DFT results

Crystal, System, Theory, Remark, Result
"(Sc, W)-codoped t-HfO2 (P42/nmc) with dopants on 6.25% and 3.12% of cation sites, respectively", "stress-free, one quasi-random Hf29Sc2WO64 cell", HSE06 hybrid DFT, "not checked against measurements; the tetragonal cell is distorted, and is tetragonal only on average", theoretical bandgap energy (counting any defect levels) 4.48 eV
"antipolar orthorhombic ZrO2 (space group Pbca) in which aluminum and silicon substitute for 12.5% and 6.25% of the cations, respectively, and 3.12% of the oxygen sites are left empty to compensate", "stress-free, one quasi-random Zr26Al4Si2O62 cell", HSE06 on r²SCAN+rVV10 geometries, not checked against measurements, theoretical bandgap energy (counting any defect levels) 4.99 eV
"La,Sc-codoped polar orthorhombic (Pca2_1) HfO2 with La on 3.12% and Sc on 3.12% of the cation sites and compensating vacancies on 1.56% of the O sites", "stress-free, one quasi-random Hf30LaScO63 cell, lowest unconstrained path found for polarization reversal in 32 formula units", HSE06 on r²SCAN+rVV10 geometries, -, theoretical bandgap energy (at the transition state) 5.05 eV
"Y-substituted AlN in the layered hexagonal phase, kept flat, with Y at 8.33% cation-site occupancy", "stress-free, one quasi-random Al44Y4N48 cell", HSE06 on r²SCAN+rVV10 geometries, this method missed its lab check, theoretical bandgap energy (counting any defect levels) 4.09 eV
"beryllium-doped Hf0.5Zr0.5O2 in the polar Pca2_1 phase, Be on 3.12% of cation sites with compensating V_O on 1.56% of O sites", "stress-free, one quasi-random Zr16Hf15BeO63 cell, uniform polarization reversal with oxygen crossing the cation planes, through Pbcm", HSE06 on r²SCAN+rVV10 geometries, -, theoretical bandgap energy (at the transition state) 5.12 eV
Be-Zr co-doped wurtzite AlN with 4.17% Be and 4.17% Zr on the cation sites, "stress-free, one quasi-random Al44Be2Zr2N48 cell", DFT-LDA, the same calculation in HSE06 missed its lab check, theoretical bandgap energy (counting any defect levels) 3.68 eV
tetragonal (P42/nmc) ZrO2 with Ge on 9.38% of the cation sites, "stress-free, one quasi-random Zr29Ge3O64 cell", HSE06 on r²SCAN+rVV10 geometries, not checked against measurements, theoretical bandgap energy (counting any defect levels) 5.77 eV
anatase-type TiO2 with Sn occupying 1 of the Ti sites in 8 formula units, "(001) film at 0% biaxial strain, space group P-42m", DD-PBE0 on r²SCAN+rVV10 geometries, not checked against measurements, theoretical bandgap energy 3.64 eV
polar orthorhombic (Pca21) Hf0.5Zr0.5O2 with Ti on 6.25% of the cation sites, "(001) film at +2% biaxial strain, one quasi-random Hf15Zr15Ti2O64 cell, lowest unconstrained path found for polarization reversal in 32 formula units", HSE06 on r²SCAN+rVV10 geometries, -, theoretical bandgap energy (at the transition state) 4.73 eV
monoclinic (P21/c) Hf0.5Zr0.5O2 with Mg on 6.25% of the cation sites and compensating vacancies on 3.12% of the O sites, "clamped to the polar phase's (001) plane at 0% biaxial strain, in its own lowest orientation, one quasi-random Hf15Zr15Mg2O62 cell", r²SCAN+rVV10, not checked against measurements, theoretical bandgap energy (counting any defect levels) 4.14 eV
tetragonal (P42/nmc) Hf0.5Zr0.5O2 with Ni on 6.25% of the cation sites and compensating vacancies on 3.12% of the O sites, "stress-free, one quasi-random Hf15Zr15Ni2O62 cell", HSE06 hybrid DFT, "not checked against measurements; the tetragonal cell is distorted, and is tetragonal only on average", theoretical bandgap energy (counting any defect levels) 4.90 eV
Hf-substituted perovskite SrTiO3 (4 Hf on Ti sites per 8 formula units), "one quasi-random cell, stress-free, space group Cc", DD-PBE0 on r²SCAN+rVV10 geometries, not checked against measurements, theoretical bandgap energy 4.37 eV
(110) 180° domain wall in orthorhombic Pca21 Hf0.5Zr0.5O2, "with the tetragonal pattern kept and the polar layers shifted by half a cell, cations ordered in planes that alternate along b", r²SCAN+rVV10, not checked against measurements, "theoretical bandgap energy (of a single domain, on the supercell's k-mesh) 4.56 eV; theoretical bandgap energy (with the walls, on the supercell's k-mesh) 4.35 eV; ΔE_VBM relative to a single domain 0.14 eV; conduction-band edge shift relative to a single domain -0.07 eV"
"cation–anion codoped Pca2₁ ZrO2 (Nb on 12.5% of cation sites, N on 6.25% of anion sites)", "stress-free, one quasi-random Zr28Nb4O60N4 cell, lowest unconstrained path found for polarization reversal in 32 formula units", HSE06 on r²SCAN+rVV10 geometries, -, theoretical bandgap energy (at the transition state) 4.10 eV
zinc-blende-type GaN alloyed with Gd at a cation fraction of 8.33%, "stress-free, one quasi-random Ga44Gd4N48 cell", r²SCAN+rVV10, the same calculation in HSE06 missed its lab check; 4f levels left out, theoretical bandgap energy (counting any defect levels) 2.20 eV
monoclinic (P21/c) HfO2 with Sn on 12.5% of the cation sites, "stress-free, one quasi-random Hf28Sn4O64 cell", HSE06 on r²SCAN+rVV10 geometries, not checked against measurements, theoretical bandgap energy (counting any defect levels) 5.25 eV
Ca-Si co-doped wurtzite AlN with 25% Ca and 25% Si on the cation sites, "stress-free, one quasi-random Al24Ca12Si12N48 cell, uniform polarization reversal through the layered hexagonal structure", HSE06 on r²SCAN+rVV10 geometries, -, theoretical bandgap energy (at the transition state) 3.06 eV
"In-substituted rutile TiO2 with interstitial lithium (8-f.u. supercell, 2 In_Ti, 2 Li_i)", "lowest arrangement found, stress-free, space group C2", DFT (PBEsol), not checked against measurements, theoretical bandgap energy 2.44 eV
Gd-doped wurtzite GaN with Gd on 16.7% of cation sites, "stress-free, one quasi-random Ga40Gd8N48 cell", HSE06 hybrid DFT, this method missed its lab check; 4f levels left out, theoretical bandgap energy (counting any defect levels) 3.06 eV
"strontium-doped Hf0.75Zr0.25O2 in the polar Pca2_1 phase, Sr on 3.12% of cation sites with compensating V_O on 1.56% of O sites", "stress-free, one quasi-random Hf23Zr8SrO63 cell", DFT (PBEsol), not checked against measurements, theoretical bandgap energy (counting any defect levels) 3.55 eV
TiO2 in the rutile structure with La on 2 of the Ti sites and 1 O site left vacant in 16 formula units, "lowest arrangement found, stress-free, space group P1", DFT-LDA, not checked against measurements; the rutile cell is partly reconstructed; the rutile cell can't hold a distortion that may lower it, theoretical bandgap energy 2.12 eV
Ca-Si co-doped wurtzite AlN with 8.33% Ca and 8.33% Si on the cation sites, "(0001) film at -1% biaxial strain, one quasi-random Al40Ca4Si4N48 cell", HSE06 on r²SCAN+rVV10 geometries, this method missed its lab check, theoretical bandgap energy (counting any defect levels) 4.47 eV
Mg-Hf co-doped wurtzite GaN with 25% Mg and 25% Hf on the cation sites, "stress-free, one quasi-random Ga24Mg12Hf12N48 cell", HSE06 on r²SCAN+rVV10 geometries, this method missed its lab check, theoretical bandgap energy (counting any defect levels) 2.87 eV
"aluminum-doped HfO2 in the polar Pca2_1 phase, Al on 6.25% of cation sites with compensating V_O on 1.56% of O sites", "(001) film at -2% biaxial strain, one quasi-random Hf30Al2O63 cell, uniform polarization reversal with the polar and spacer layers swapping roles", HSE06 on r²SCAN+rVV10 geometries, -, theoretical bandgap energy (at the transition state) 5.57 eV